Within PBEsol on rescaled r2SCAN geometries, the Ti-S pair (Ti on Al's site and S off-centre on a vacant Al site) in Al (space group Fm-3m) (108-site supercell) (remark: the same calculation in r2SCAN missed its lab check on indium's pairs in Cu and Ag; takes r2SCAN's k-mesh correction, which is too large for this functional; may include binding to the vacancy beside S; the interaction reaches far, so further shells and periodic images may matter) is found to have an Eb of the most stable configuration found (Eb > 0 for attraction) of 0.226 eV.
Within r2SCAN+rVV10, a surface Cu atom (bonded to 9 Cu, and to S of the adsorbate; 0.1 Å above the adsorbate-free surface's top heavy atom) beside intact adsorbed PhSH on clean Cu(111) (at a coverage of 1.14/nm²) is found to have a shortest Cu-Cu bond distance of 2.52 Å, a Cu-Cu bond length (max) of 2.57 Å and a r(Cu_surf–S_ads) of 2.37 Å.
Within rev-vdW-DF2, Al(Me-amd)I adsorbed on Al/Ir-terminated IrAl(110) (Me-amd: N,N'-dimethylacetamidinate) (remark: some starts fell apart, so it may be short-lived) is found to have a Bader charge on the adsorbate (net) of 0.83 e, a work function change upon adsorption at one adsorbate per 1.02 nm² of -1.51 eV and a harmonic ν_max of the adsorbate of 3053 cm^-1.
Within GGA-PBEsol, Zr-doped polar orthorhombic (Pca2_1) HfO2 with Zr on 75% of cation sites, the dopants filling adjacent cation planes normal to the polar phase's c axis in turn (zero stress, Zr24Hf8O64 supercell, single domain, axis 1 ∥ long axis, axis 3 ∥ P (fluorite reference)) (remark: not checked against measurements) is found to have an e33 of -1.49 C/m2, an e31 of -1.55 C/m2, an e32 of -1.68 C/m2, an e15 of -0.25 C/m2 and an e24 of 0.76 C/m2.
An O vacancy holding two H (charge +1; as H2; the missing O was bonded to 2 Ga and 2 Zn; nearest metals Ga at 1.9 Å, Zn at 2.4 Å, Zn at 3.0 Å, Zn at 3.0 Å and Ga at 3.1 Å) in amorphous Ga-Zn oxide (Ga:Zn = 1:1) was studied in LAK on r2SCAN geometries (remark: not checked against measurements; a learned potential made the glass; this form is never the stable one in HSE06), where its rms width of the whole ESR spectrum from In, Ga and H hyperfine coupling equals 55.8 mT, its standard deviation of the full EPR spectrum due to In, Ga and H hyperfine splittings excluding the largest-contributing nucleus equals 10.9 mT and its fractional spin participation ratio in a supercell of approximately 160 atoms equals 0.048.
Within HSE06 (partly with r2SCAN force constants) + T-matrix and Boltzmann transport, substitutional Cd in diamond (C) (q = -2, defect density 1×10²⁰ cm⁻³, without phonon-carrier scattering) (remark: the same calculation in r2SCAN missed its lab check on dopants that give free carriers; from a small supercell, whose images affect the defect strongly) is found to have an average phonon-defect relaxation rate 1/τ at 4 THz, mass mismatch only of 4.9 ns⁻¹, an average phonon-defect relaxation rate 1/τ at 6 THz, mass mismatch only of 73 ns⁻¹, an average phonon-defect relaxation rate 1/τ at 8 THz, mass mismatch only of 920 ns⁻¹, an average phonon-defect relaxation rate 1/τ at 12 THz, mass mismatch only of 120 ns⁻¹, an average phonon-defect relaxation rate 1/τ at 16 THz, mass mismatch only of 63 ns⁻¹ and an average phonon-defect relaxation rate 1/τ at 24 THz, mass mismatch only of 75 ns⁻¹.
Within RPBE//rev-vdW-DF2, the dissociation of adsorbed CF2O into adsorbed CF2 and O on Rh(111) is found to have a transition-state energy referenced to the vapour-phase reactant of 1.26 eV.
The band of the antisymmetric Ru-O stretch of O bonded to C and three Ru (mixed with the skeletal bend at Ru bonded to O and 9 Ru; 2 modes per cell) at the reacting site before the step OMe* + H* → MeOH (earlier: MeOH dissociates at a bond to H) on clean Ru(0001) (cell area 1.0 nm²) was studied in rev-vdW-DF2, where its d_avg of the bonds involved in the stretching mode equals 2.153 Å.
A surface Mo atom (bonded to H and 10 Mo, and to Ta of the adsorbate; 0.1 Å above the adsorbate-free surface's top heavy atom) beside intact adsorbed Ta(NMe2)5 on clean Mo(110) (at a coverage of 0.89/nm²) was studied in RPBE ΔSCF on r2SCAN+rVV10 geometries (remark: its lab check passed, but had no case like this; partly dissociated, with a bond stretched by over 18%; at best metastable, as a reacted form is lower), where its EB(Mo 3d5/2) (EF = 0, calibrated to one experimental line) equals 227.74 eV and its Mo 3d5/2 BE shift from the substrate signal equals -0.16 eV.
missing oxygen atom in amorphous Ga-Zn oxide with an Ga-to-Zn atomic ratio of 2:1 (model 7 (168 atoms/cell)) was studied in HSE06 (relaxed in HSE06) + transition-state theory with r2SCAN prefactors (remark: a learned potential made the glass; not checked against measurements; corrected for the glass's own relaxation), where its activation energy for defect diffusion (charge +2, 100–400 °C) equals 1.74 eV and its log10 of the diffusion prefactor in cm²/s (charge +2, 100 to 400 °C) equals -1.4.
Within PBE0-D3(BJ)/SMD//B3LYP-D4, the reaction of the F⁻ anion with SiH(GeH3)F–GeH3 (model compound for SiGe) that cleaves the Si–Ge linkage in water (extra explicit waters: 3, etchant: 1 M, mechanism: associative, path: alternative to the lowest found) (remark: this method missed its lab check; rough, as a constrained structure stands in for a saddle; ωB97M-V's barriers for Ge and SiGe are far above those from measured etch rates) is found to have an activation free energy at 25 °C (largest rise from the reactants or any earlier minimum) of 51.6 kJ/mol.
the reaction Ni(CH3NC(CH2)NCH3)(Me-amd)* → Ni(Me-amd)* + CH3NC(CH2)NCH3* on Si-terminated NiSi2(111) (Me-amd: N,N'-dimethylacetamidinate) was studied in harmonic transition-state theory on optB88-vdW//rev-vdW-DF2 (remark: the same calculation in rev-vdW-DF2 missed its lab check on barriers), where its log₁₀ of the forward rate constant kf (s⁻¹) at 200 °C equals 10.1, its log₁₀ of the forward rate constant kf (s⁻¹) at 300 °C equals 10.5, its log₁₀ of the forward rate constant kf (s⁻¹) at 400 °C equals 10.7 and its log10 of the site-normalized backward rate constant in s⁻¹ at unit coverages, 300 °C equals 2.8.
Within optB88-vdW//r2SCAN+rVV10, tricarbonyl(trimethylenemethane)ruthenium adsorbed on a full inhibitor layer of benzenethiol (bound by PhSH + NH2* → C6H5S* + NH3; 3.4 per nm²), less one molecule per cell, on a-Si3N4 with 4.3 NH2/nm² and 4.3 NH/nm² (1.16 nm² supercell) (remark: not checked against measurements; one patch of a glass that a learned potential made; the slab has a lower form) is found to have a molecular ΔE_ads (negative for binding) of -0.70 eV.
Within transition-state theory on rev-vdW-DF2//r2SCAN+rVV10, the etch step (*CH2)2(*O)SiF + HF(g) + H2O(g) → (*CH2)(*O)SiF2 + *CH3 + H2O(g) (HF breaking the Si-C back bond, with H2O as the proton's relay; CH2 in place of two of the site's O neighbours) on silanol-terminated alpha-cristobalite SiO2 (101) surface, 4.9 OH nm⁻², all single silanols (1.63 nm² surface cell) (remark: r2SCAN+rVV10 missed its lab check on barriers) is found to have a log10 of the first-order rate constant in s⁻¹ for reaction of the adsorbed reactant at 25 °C of -23.4, a log10 of the first-order rate constant in s⁻¹ for reaction of the adsorbed reactant at 250 °C of -8.3 and a log10 of the first-order rate constant in s⁻¹ for reaction of the adsorbed reactant at 600 °C of -0.2.
an isolated In⁰–Sn⁰ atom pair (classical trajectories on the repulsive branch of the lowest potential curve found, at the stated c.m. energy) was studied in scalar-relativistic CCSD(T) (remark: not checked against measurements; less sure, as one determinant describes the pair poorly), where its diffusion cross section at 300 eV equals 3.59 Å².
Within r2SCAN+rVV10, H2O adsorbed on a full inhibitor layer of trimethoxy(propyl)silane (bound by Si(nPr)(OMe)3 → SiC5H13O2* + CH2O* + ½ H2; 2.0 per nm²) on clean W(110) (1.48 nm² supercell) (remark: the reference surface relaxed to a lower form) is found to have a shortest oxygen–tungsten distance, from the molecule to the surface of 2.24 Å, a shortest hydrogen–oxygen distance, from the molecule to the surface of 1.74 Å and a net Bader charge of the adsorbed molecule of -0.01 e.
Within HSE06 ΔSCF on r2SCAN+rVV10 geometries, a C atom (bonded to 3 H and N; one of 8 alike) of intact adsorbed Hf(NMe2)4 on hydroxylated monoclinic HfO2(-111) surface (2.3 terminal OH/nm², 2.3 bridging OH/nm²) (at a coverage of 0.76/nm²) (remark: not checked against measurements; at best metastable, as a reacted form is lower) is found to have a C 1s XPS chemical shift vs. C bonded to 3 H and one N in gaseous tetrakis(dimethylamido)hafnium of -0.64 eV.
Within r2SCAN molecular dynamics, one impact of a neutral 25 eV Ar atom on Si0.5Ge0.5(100)-(2×1), with one Cl on each dimer atom (incident along the normal, on a line that passes 1.58 Å from Cl 1.9 Å above the top and 1.82 Å from Si 2.5 Å below the top, slab at 0 K, at the moment of the greatest force on the projectile) (remark: the total energy wasn't well conserved; one trajectory, not a mean) is found to have a kinetic energy of the projectile of 17.83 eV.
A substitutional Li impurity at the Ga site in β-Ga2O3 (space group C2/m, #12) (6-fold O-coordinated Ga site, mean distance 2.00 Å, total magnetic moment 1 μB for q = -1 and 0 μB for q = -2, metastable configuration for q = -1) was studied in HSE06 (remark: such energies were too low in their lab check), where its vertical PL energy, conduction band electron captured by the defect at q = -1 equals 1.60 eV and its vertical optical ionization energy, electron to the conduction band, initial charge state -2 equals 3.67 eV.
Butanethiol adsorbed on Si(110), with one H on each top Si atom (1.25 nm² cell) was studied in ωB97M-V//r2SCAN+rVV10 (remark: not checked against measurements), where its molecular ΔE_ads (negative for binding) equals -0.47 eV.
the 180° domain wall on the (31-40) plane in wurtzite BN (IDB*-type boundary kinked every 3½ cells, advancing by displacement of its kinks) was studied in r2SCAN+rVV10 (remark: not checked against measurements), where its σDW equals 921.2 mJ/m², its areal energy barrier for rigid domain-wall motion by one step equals 463.0 mJ/m², its zero-barrier field for rigid domain-wall motion at 0 K equals 61 MV/cm and its domain-to-domain polarization change, ΔP equals 426.3 μC/cm2.
Bi1 O4 Re1 (space group Cmcm, #63) (r2SCAN-relaxed structure, a < c < b) was studied in r²SCAN, where its a-axis ρ₀λ figure of merit in the constant-mean-free-path approximation equals 13.7 ×10⁻¹⁶ Ω m², its ρλ along the b axis at constant λ equals 750 ×10⁻¹⁶ Ω m², its product of bulk resistivity and electron mean free path for current along c, with constant mean free path equals 19.0 ×10⁻¹⁶ Ω m² and its ρλ product (constant mean free path, from the direction-averaged conductivity) equals 23.7 ×10⁻¹⁶ Ω m².
Within HSE06 ΔSCF on r2SCAN geometries, As on Si's site next to interstitial N in 4H-SiC (space group P63mc) (4H polytype, charge 0, on the Si site with 4 C at 1.89 to 1.90 Å, atom: C with 1 N at 1.42 Å, 2 Si at 1.85 to 1.86 Å and 1 As at 1.88 Å, 1.4 Å from the defect) (remark: such values missed their lab check) is found to have a C 1s XPS chemical shift vs. the equivalent site in the defect-free crystal of 0.81 eV and a C 1s XPS chemical shift vs. the mean of all carbon sites in the defect-free crystal of 0.84 eV.
Within HSE06, an N dangling bond (back-bonded to two Si) near the SiO2/Si3N4 interface (d_int = 3.7 Å (in a-Si3N4, from interface #2)) (remark: one site in one model; the glass itself may hold the carrier; the defect moves or rebonds away from this site; this method missed its lab check) is found to have a +2/0 trap level above the valence band edge of amorphous Si3N4 of 0.66 eV.